Calculated properties

Formula	Space group	Functional	Result
tetragonal HfPdZn	P4/mmm, tetragonal	r²SCAN	density of states at the Fermi energy including spin-orbit interaction 0.29 per eV per atom
TaV2AuN	P4/mmm	r²SCAN	density of states at the Fermi energy including spin-orbit interaction 0.53 per eV per atom
tetragonal MnFe₂AuN	P4/mmm, tetragonal	r²SCAN	density of states at the Fermi energy including spin-orbit interaction 0.39 per eV per atom
monoclinic Ti₂W	P2₁/m, monoclinic	r²SCAN	density of states at the Fermi energy including spin-orbit interaction 1.21 per eV per atom; cohesive energy with SOC 5.58 eV per atom